Calculated properties

- Sr3Sc2O6 (I4/mmm, No. 139): HSE06 calculated least direct gap 4.04 eV
- AgAlTe2 (silver aluminum ditelluride) (I-42d, No. 122): G0W0@r²SCAN calculated excess of the least direct gap over the band gap by G0W0, before the exciton 0.00 eV